Computed values

## BeHgS2 in P-4m2, No. 115
DFT-PBEsol results
remark: doubtful
mean electronic relative permittivity: 7.834
long-wavelength refractive index (mean over directions): 2.799

## Na2MgZnB2N4 in C222
DFT-r2SCAN results
mean electronic relative permittivity: 3.242
long-wavelength refractive index (mean over directions): 1.800

## YAuO2 in R-3m, No. 166
DFT (LDA) results
mean electronic relative permittivity: 5.628
long-wavelength refractive index (mean over directions): 2.372
birefringence (extraordinary less ordinary index): -0.119

## Ba3Ca3Sr2Ta4O18 in P-6
r2SCAN+D3(BJ) results
mean electronic relative permittivity: 3.583
long-wavelength refractive index (mean over directions): 1.893
birefringence (extraordinary less ordinary index): -0.108

## Y3GaInN5 in Imm2, No. 44
DFT-r2SCAN results
remark: doubtful
mean electronic relative permittivity: 9.191
long-wavelength refractive index (mean over directions): 3.032

## Ac3LuO6 in Cm, No. 8
DFT-PBEsol results
mean electronic relative permittivity: 4.575
long-wavelength refractive index (mean over directions): 2.139

## ordered Cs0.5K0.5CaSb in P4mm, No. 99
DFT (LDA) results
mean electronic relative permittivity: 6.494
long-wavelength refractive index (mean over directions): 2.548

## K2NaTiOF5 in I4mm, No. 107
DFT-r2SCAN results
mean electronic relative permittivity: 2.229
long-wavelength refractive index (mean over directions): 1.493
birefringence (extraordinary less ordinary index): 0.051